DFT results

At the PBE level, the (100) surface of InB2Sb3 (Imm2) (3.9 Å film) shows an ionization potential (IP) of 4.77 eV.
According to PBEsol, a neutral Mg-on-Sn antisite in MgSnN2 (R3m) (28-atom cell, from the pure elements) has an E_f of 0.53 eV.
According to PBEsol, the (110) face of chalcopyrite silver aluminum sulfide (I-42d) (4.0 Å slab) has a ⟨dNN⟩ of 2.264 Å, a distance between the top and bottom atomic planes of the slab of 3.056 Å and a minimum nearest-neighbour distance of 2.207 Å.
At the PBE level, a Sn-on-Al substitution (Sn_Al) (next to 6 Al and 6 Cu) in eta2-AlCu (C2/m) (doped with 6.67% tin) shows a density of states within about 0.4 eV of the Fermi energy of 0.210 states/eV per atom.
According to GW (G0W0 from PBEsol), ScInGa2O6 (R3) has a computed band gap of 4.41 eV.
According to PBE, a Cd-on-Ga substitution (Cd_Ga) (site 1 of 4) in a sheet of In2Ga4SeS5 (1/12 substitution) has a total magnetic moment per cell of 1 Bohr magnetons and a maximum local spin moment of 0.081 Bohr magnetons.
When WS2 (R3m) is measured, the smallest direct gap is 2.06 eV (3R, 77 K, A exciton transition energy, exciton binding not added). At the PBE level, rhombohedral tungsten disulfide shows a computed Eg (direct) of 1.981 eV.
At the PBEsol level, the (110) face of tungsten phosphide (I4_1md) (5.7 Å slab) shows a surface energy γ of 2.20 J/m^2.
According to r²SCAN, the (11-20) face of K4HgP2 (R-3m) (8.4 Å slab) (remark: doubtful: it includes the strain energy of another functional's geometry) has a surface energy γ of 0.35 J/m^2.
At the rev-vdW-DF2 level, a nanosheet of Ga6Te3Se2S (remark: doubtful) shows a conduction band minimum below the vacuum level of 4.10 eV.
According to PBE0@PBE, the (010) face of Sr2HfO4 (Pbam) (15.5 Å slab) has an ionization potential (IP) of 5.91 eV.
According to r²SCAN, the (001) face of TiCu2 (Cmcm) (6.5 Å slab) has a ⟨dNN⟩ of 2.556 Å, a distance between the top and bottom atomic planes of the slab of 4.503 Å and a minimum nearest-neighbour distance of 2.539 Å.
At the PBEsol level, the (010) surface of CoNiSi2 (Pmc21) (5.7 Å film) shows a surface energy γ of 3.34 J/m^2.
At the PBE+D3(BJ) level, a neutral B vacancy in AlBNP (P-6m2) (under +1.5% of biaxial strain in the (0001) plane (on the ordered crystal's own axes), 48-atom cell, from the pure elements) shows an E_f of 3.75 eV.
According to PBE, the (0001) face of CuZn3 (P6_3/mmc) (4.3 Å slab) has an electron work function of 4.46 eV.
According to rev-vdW-DF2, a nanosheet of CrAlO2Cl2 (Pmm2) (number of layers: 2) has a magnetic moment of 0.50 μB per atom.